When the etch step (*O)SiF3 + CF2(g) → SiF3-CF2-*O (CF2 inserting into the Si-O back bond; once the site has reacted with 2 HF) on α-cristobalite SiO₂(101) surface with 4.9 single silanols/nm² (A_cell = 1.63 nm²) is calculated with r2SCAN+rVV10, the d(Si–C) of the new bond in the product is 1.90 angstrom and the d(O–C) of the new bond in the product is 1.35 angstrom. When a single Cu adatom on monolayer MoTe2 (unreacted with the surface) is calculated with rev-vdW-DF2 (remark: the same calculation in r2SCAN+rVV10 missed its lab check), the energy released on adsorbing a free atom from vacuum (positive if exothermic) is 1.35 eV. When In in place of one Si atom 0.6 Å below the Si-terminated C54-TiSi2(111) surface (axes a < b < c) is calculated with RPBE on rescaled rev-vdW-DF2 geometries (remark: the same calculation in rev-vdW-DF2 missed its lab check on pure metals; the clean surface is partly reconstructed), the In-on-Si defect formation energy E_f (chemical potentials: gas-phase InH₃ − 3/2 H₂ for In, elemental solid for Si) is -1.22 eV and the E_seg (vs. equivalent site 4.4 Å deep, negative when this site is preferred) is -1.27 eV. We ran HSE06 (partly with r2SCAN force constants) + T-matrix and Boltzmann transport on V on Si's site in β-Si3N4 (space group P63/m) (charge -1, 2 unpaired electrons, no free-carrier scattering, 1e20 defects/cm³, averaged over directions) (remark: the same calculation in r2SCAN missed its lab check on dopants that give free carriers; leaves out scattering by the defect's spin or reorientation; this method makes the pure crystal's conductivity far too high) and found that its lattice thermal conductivity κL at room temperature in the mass-only approximation for defect scattering is 161 W/(m K). We ran rev-vdW-DF2 on Ru(C₂H₅)Cl₃* dissociation into RuCl₃* and C₂H₅* on Ru(0001) (remark: further bonds break past the saddle) and found that its stretched Ru-C bond length in the TS geometry (bond breaking) is 2.82 angstrom, its transition-state imaginary-mode wavenumber with immobile slab atoms, sign dropped is 210 cm-1, its total net Bader charge of the adsorbed species in the TS geometry is -1.09 e and its ZPE difference between transition state and initial state is -0.09 eV. When an O atom (bonded to 3 In and 1 Ga; 3.43 Å from the defect) at interstitial H (charge +1; as a hydroxyl; nearest metals Zn at 2.4 Å, Ga at 2.5 Å, In at 2.6 Å, In at 2.9 Å and Ga at 3.0 Å) in non-crystalline In–Ga–Zn oxide with [In]:[Ga]:[Zn] = 3:2:1 is calculated with r²SCAN (remark: not checked against measurements; a learned potential made the glass; without the cell's charged background, about 0.2 eV higher per unit of positive charge; with the core hole its sign may differ), the initial-state oxygen 1s core-electron binding energy minus its mean value in the film without defects is 0.37 eV and the initial-state contribution to the O 1s binding energy shift, referenced to the same atom with no defect present is 0.06 eV. We ran B2GP-PLYP-D3(BJ)//ωB97X-D3(BJ) on bond scission in a free GeF₃(OH) molecule to form GeF₃ and OH (remark: not checked against measurements) and found that its BDE at 0 K is 4.42 eV. When a Zn atom (bonded to 4 O at 1.91 to 2.14 Å) in non-crystalline In–Ga–Zn oxide with [In]:[Ga]:[Zn] = 2:1:1 (undefected host, quenched structure no. 4) is calculated with HSE06 on r2SCAN geometries (remark: such values missed their lab check; a learned potential made the glass), the electric quadrupole interaction constant C_Q(⁶⁷Zn) is -25.2 MHz. We ran rev-vdW-DF2 on Mo(N(CH3)2)4 adsorbed on Si-terminated tetragonal MoSi2(112) precovered with 15.7 Si per nm² (slab cell with a surface area of 1.65 nm²) (remark: this method missed its lab check on clean surfaces; the surface itself rearranges; the layer rearranges into a lower form than its reference; an adsorbed state may be short-lived; the search may have missed a lower arrangement of the layer; the layer is metastable) and found that its ΔE_ads (negative for stable adsorption) is -2.88 eV. We ran GGA-PBEsol on Gd-doped tetragonal (P42/nmc) ZrO₂ with Gd on 12.5% of cation sites and compensating vacancies on 3.12% of O sites (in-plane lattice fixed to the polar phase's (001) plane at 0% biaxial strain, most stable orientation of this phase, one Zr₂₈Gd₄O₆₂ special quasirandom structure) (remark: not checked against measurements; the tetragonal cell is distorted, and is tetragonal only on average) and found that its shortest cell edge in the pseudocubic setting is 5.099 angstrom, its intermediate pseudocubic lattice parameter is 5.118 angstrom and its long-axis lattice parameter of the pseudocubic cell is 5.279 angstrom. We ran HISS on a Sb_Si-V_Si pair in diamond cubic Si (total spin moment of 1 μB in the 0 charge state and 0 μB in the -1 charge state, with a metastable structure in the 0 charge state) (remark: the spin is unsure; may be a broken-symmetry spin state; it has rearranged away from the named sites; a lower electronic state was found; one vibration describes it poorly; such values missed their lab check) and found that its Huang–Rhys factor on the q = 0 potential energy surface, starting from the q = -1 structure is 45, its effective phonon energy ħΩ in charge state 0, along the 0/-1 configuration coordinate is 11 meV, its Huang–Rhys factor on the q = -1 potential energy surface, starting from the q = 0 structure is 35, its effective phonon energy ħΩ in charge state -1, along the 0/-1 configuration coordinate is 16 meV and its full width at half maximum of the emission band at 0 K for hole capture at charge -1 is 0.05 eV. We ran BEEF-vdW on rev-vdW-DF2 geometries on an ordered monolayer of the thiol C18H38S (R-SH → RS* + ½ H2, R = octadecyl) on bare Cu(111) substrate (Γ = 4.55 molecules nm⁻², 1/cell) (remark: not checked against measurements; without the metal adatoms that real thiolates bind) and found that its energy change per molecule on reaction of the gas with the uncoated surface (negative if energy is released) is -1.84 eV. We ran LAK on r2SCAN geometries on an In atom (neighbours O at 2.17, 2.19, 2.21, 2.29, 2.29 and 2.34 Å; nearest metal Ga at 3.18 Å; 2.3 Å from the defect) at an O vacancy holding one H (charge 0; as H on metal; the missing O was bonded to 1 In, 2 Ga and 1 Zn; nearest metals Ga at 1.8 Å, Zn at 2.1 Å, In at 2.3 Å, Ga at 2.5 Å and Ga at 3.5 Å) in non-crystalline In–Ga–Zn oxide with [In]:[Ga]:[Zn] = 1:4:1 (remark: a learned potential made the glass; it may ionize in a larger cell; this form is never the stable one in HSE06) and found that its s-orbital spin population in the atom's PAW sphere is 0.008 electrons, its atomic p spin population (PAW sphere) is 0.002 electrons and its d spin density integrated over the atom's PAW sphere is 0.000 electrons. When an ordered substitutional alloy with Sb occupying 1/4 of the As sites in GaAs (space group F-43m, no. 216) (electrically neutral P-43m cell of Ga₄As₃Sb, tensile test along [111], fully relaxed apart from the imposed strain) is calculated with GGA-PBEsol, the σ_true (tension, ε = 1%) is 1.16 GPa, the σ_true (tension, ε = 2.5%) is 2.85 GPa, the σ_true (tension, ε = 5%) is 5.47 GPa, the σ_true (tension, ε = 7.5%) is 7.74 GPa, the σ_true (tension, ε = 10%) is 9.56 GPa and the σ_true (tension, ε = 12.5%) is 10.9 GPa. When the reaction cyclo[CH(Si)CHCHCHCH]* → (Cp)* + Si* on Ni-terminated δ-Ni2Si(100) (axes b < a < c) is calculated with harmonic transition-state theory on RPBE//rev-vdW-DF2, the log10 of the rate constant of the forward reaction in s⁻¹ at 200 °C is 7.1, the log10 of the rate constant of the forward reaction in s⁻¹ at 300 °C is 8.3 and the log10 of the rate constant of the forward reaction in s⁻¹ at 400 °C is 9.1. We ran harmonic transition-state theory on r2SCAN+rVV10//rev-vdW-DF2 on the decomposition of surface-bound NH₂N to surface-bound NH₂ and nitrogen adatom on Mo(110) (remark: the same calculation in rev-vdW-DF2 missed its lab check on barriers) and found that its log10 of the rate constant of the forward reaction in s⁻¹ at 200 °C is 7.6, its log10 of the rate constant of the forward reaction in s⁻¹ at 300 °C is 8.6, its log10 of the rate constant of the forward reaction in s⁻¹ at 400 °C is 9.4 and its lg(k_rev/s⁻¹) at 300 °C, site-normalised, unit coverages is -9.8. When the etch step *AlF + *NH + HF(g) + HF(g) → *AlF-F + *NH-H + HF(g) (HF splitting its H-F bond over AlF and NH, with a second HF as the proton's relay) on AlN(10-10) with all outermost Al and N atoms singly capped by F and H respectively (A_cell = 0.93 nm²) is calculated with transition-state theory on RPBE//r2SCAN+rVV10 (remark: not checked against measurements; the products lie above the transition state), the log base 10 of the per-second reaction rate constant of the adsorbed species at 25 °C is -26.9. When HF₂⁻ attack in water that cleaves the Ge–O bond of Ge(OH)₂F-OSiH₃ (a molecular model of SiGe oxide) (associative attack at 1 molar etchant, with 3 more water molecules included explicitly) is calculated with ωB97M-V/SMD//B3LYP-D4 (remark: this method missed its lab check), the electronic energy of the third intermediate (an adduct) with respect to the isolated reactants is -94.0 kJ mol⁻¹, the relative electronic energy of TS4 (Ge–O bond breaking, separated reactants set to zero) is -79.3 kJ mol⁻¹ and the E_elec(PC) rel. to isolated reactants is -95.1 kJ mol⁻¹. We ran ωB97M-V//ωB97X-D3(BJ) on the gas-phase DEA reaction CoI(CO)₃ + e⁻ → Co(CO)₃ + I⁻ (remark: not checked against measurements; a ground state's spin is unsure) and found that its thermochemical threshold Eth(0 K) is -0.47 eV. When a Zn atom (bonded to 3 O and 1 H; to 4 O without the defect; 1.75 Å from the defect) at an O vacancy holding one H (charge -1; as H on metal; the missing O was bonded to 1 In and 3 Zn; nearest metals Zn at 1.7 Å, Zn at 1.9 Å, Zn at 2.6 Å, In at 3.1 Å and Ga at 3.3 Å) in glassy InGaZnO₄ is calculated with r²SCAN (remark: not checked against measurements; a learned potential made the glass; metals trap two of the electrons, and in HSE06 such forms are almost never as stable as charge +1; without the cell's charged background, about 0.2 eV higher per unit of positive charge; with the core hole its sign may differ), the initial-state zinc 1s core-electron binding energy minus its mean value in the film without defects is 0.44 eV and the initial-state contribution to the Zn 1s binding energy shift, referenced to the same atom with no defect present is 0.49 eV. When an F atom (bonded to C; one of 4 alike) of intact adsorbed hexafluorobutadiene on pristine TiN (100) facet (at a coverage of 0.86/nm²) is calculated with r2SCAN ΔSCF on r2SCAN+rVV10 geometries (remark: not checked against measurements; partly dissociated, with a bond stretched by over 18%; at best metastable, as a reacted form is lower), the F 1s CLS w.r.t. C-bound F in C₄F₆(g) (heavy-neighbour distance 1.31 Å, adsorbate-free surface WF added) is -5.16 eV, the initial-state part of the F 1s shift (relative to F bonded to C in gaseous C4F6, 1.31 Å from its heavy neighbour, after adding the adsorbate-free surface's work function) is -2.70 eV and the final-state (screening) part of the F 1s shift (relative to F bonded to C in gaseous C4F6, 1.31 Å from its heavy neighbour, after adding the adsorbate-free surface's work function) is -2.46 eV. We ran r2SCAN+rVV10 on the reaction Si-N + H2O → Si-OH + H-N of one molecule with one Si-N bond in non-crystalline SiOCN with 11 atom % H (represented by Si₄₀O₄₀N₁₈C₁₀H₁₄) (at one 1.73 Å bond picked as typical, with the attacked Si bonded to 2 O, 1 N and 1 C, and the leaving N to 3 Si at angles of 116° and 118° to the bond, in the product) (remark: the glass is a bond-switching model; the attacked bond doesn't fully break) and found that its Bader effective charge of the Si being attacked is 3.10 e, its q_Bader(leaving N) is -2.01 e, its partial charge (Bader) on the molecule's O is -1.41 e and its transferred-H Bader charge is 0.44 e. We ran rev-vdW-DF2//r2SCAN+rVV10 on the reaction O-H* + PH2(tBu) → O-PH(tBu)* + H2 (PH2(tBu) = (tert-butyl)phosphine) on amorphous HfO₂ with 6.7 OH per 100 Å² of surface (in-plane cell area 1.19 nm²) (remark: r2SCAN+rVV10 missed its lab check on barriers; one patch of a glass that a learned potential made; other bonds change too) and found that its energy barrier with respect to the adsorbed state is 2.09 eV and its ΔETS (vs. separated reactants) is 1.21 eV. When complex formation in water (C₅H₇O₂⁻ + [Ga(H₂O)₆]³⁺ ⇌ [Ga(C₅H₇O₂)(H₂O)₄]²⁺ + 2 H₂O) (ligand, in any protonation state: acetylacetonate) is calculated with ωB97M-V/SMD//B3LYP-D4 with 12 explicit outer waters plus a DLPNO-CCSD(T) correction found without them (remark: the same calculation in ωB97M-V/SMD missed its lab check; the method's mean absolute error on like measurements is 2.3 log units), the log10 of the complex formation constant at 25 °C is 12.7.